Simulation summary

| Crystal | Case | Method | Remark | Result |
|---|---|---|---|---|
| MoCl₂(ads) → MoCl(ads) + Cl(ads) on the Mo(111) surface | - | r2SCAN+rVV10//rev-vdW-DF2 | this method puts whole depositions too far uphill | reaction energy for separately adsorbed reactants and products -0.07 eV |
| amorphous In-Ga-Zn-O (In:Ga:Zn = 4:2:3) | O atom (bonded to 2 In and 2 Zn; 3.70 Å from the defect) at an O vacancy holding two H (charge 0; as two H on metals; the missing O was bonded to 3 In and 1 Zn; nearest metals Zn at 2.1 Å, In at 2.2 Å, In at 2.3 Å, In at 2.5 Å and Zn at 3.1 Å) | r2SCAN meta-GGA | such values missed their lab check; a learned potential made the glass | ¹⁷O quadrupole coupling C_Q (eQV_zz/h) 3.24 MHz; quadrupole asymmetry parameter η 0.71 |
| gaseous ZrF(OH)⁻ | doublet, anion of: fluoro(hydroxo)zirconium | ωB97X-D3(BJ) | - | harmonic frequency 1 of 6 (lowest to highest) 42 1/cm; harmonic frequency 2 of 6 (lowest to highest) 303 1/cm; harmonic frequency 3 of 6 (lowest to highest) 318 1/cm; harmonic frequency 4 of 6 (lowest to highest) 545 1/cm; harmonic frequency 5 of 6 (lowest to highest) 610 1/cm; harmonic frequency 6 of 6 (lowest to highest) 4037 1/cm |
| bare W(100) slab | one impact of a neutral 25 eV He atom, incident along the normal, on a line that passes 1.46 Å from W at the top and 1.59 Å from W at the top, slab at 0 K, at the moment of the greatest force on the projectile | PBEsol on r2SCAN geometries | not checked against measurements; one trajectory, not a mean | potential energy relative to the slab at rest and the projectile at infinity 20.49 eV |
| non-crystalline InGaZnO₄ | O atom (bonded to 1 Ga and 3 Zn; 2.94 Å from the defect) at an O vacancy holding one H (charge -1; as H on metal; the missing O was bonded to 1 In, 1 Ga and 1 Zn; nearest metals In at 1.6 Å, Ga at 1.7 Å, Zn at 2.5 Å, Zn at 2.7 Å and Ga at 3.7 Å) | r2SCAN meta-GGA | such values missed their lab check; a learned potential made the glass; metals trap two of the electrons, and in HSE06 such forms are almost never as stable as charge +1 | ¹⁷O quadrupole coupling C_Q (eQV_zz/h) -2.15 MHz; quadrupole asymmetry parameter η 0.06 |
| a single Ru adatom on Ru(0001) with a quarter monolayer of C | - | r2SCAN+rVV10 | the adatom is metastable, as it's lower once it enters or rearranges the surface; the added element's arrangement is assumed | nearest C neighbor distance at the minimum-energy binding site 1.88 Å; elevation above the unadsorbed surface's outermost atom at the energetically lowest site 1.13 Å; Bader charge at the lowest-energy site 0.48 e; absolute value of the Hirshfeld-projected spin moment on the adatom, most stable site 0.00 μB |
| gas-phase reaction NiCl2(py) → NiCl2 + pyridine | py: pyridine | ωB97M-V//PBE0-D3(BJ) | this method missed its lab check | BDE_298 134.8 kJ/mol; ΔrG (298 K, 1 bar) 92 kJ/mol; ΔrG (500 K, 1 bar) 61 kJ/mol; ΔrG (700 K, 1 bar) 32 kJ/mol |
| nitrogen impurity at the CSL Σ5 (310)[001] symmetric tilt boundary in fcc iridium | one solute atom per 0.94 nm² | DFT (PBEsol) | the same calculation in r2SCAN missed its lab check | impurity segregation energy at the preferred site with respect to an interstitial position in bulk Ir (negative = exothermic) -1.68 eV |
| gaseous RuH2 | name: ruthenium dihydride | B2GP-PLYP-D3(BJ)//ωB97X-D3(BJ) | the singlet is spin-contaminated, so the true gap is probably about twice this | triplet-to-singlet electronic energy change 0.36 eV |
| hydroxylated α-Al2O3(0001), with 15.3 bridging OH per nm² | ordered monolayer of the aminosilane C6H17NSi (O-H* + R-SiMe2(NMe2) → O-SiMe2R* + HNMe2, R = ethyl), 2.04 molecules per nm², 2 per cell | rev-vdW-DF2 | - | average number of bonds between adsorbate and surface, Nb 1 per molecule; bond length ⟨r(Si_mol–O_surf)⟩ 1.67 Å |
| anatase TiO₂ co-doped with 1 In and 1 Sb on Ti sites per 8 formula units | lowest arrangement found, stress-free, space group P1, the ideal anatase cell's axes a ≤ b, single domain at 0 K and fixed strain | DFT (PBEsol) | the same calculation in r2SCAN+rVV10 missed its lab check; the cell is polar, so this may be a frozen ferroelectric's response | average static dielectric constant 50.8; static k-value in the a direction 44.9; static dielectric constant along b 83.6; static dielectric constant along c 23.9 |
| SiOCH model surface of methylated a-SiO₂ (2.8 Si-CH₃/nm², 1.4 OH/nm²) | bis(ethylbenzene)molybdenum adsorbed, 1.45 nm² cell | r2SCAN+rVV10 | not checked against measurements; one patch of a glass that a learned potential made; the slab may have a lower form | E_ads of the molecule (negative = bound) -0.90 eV |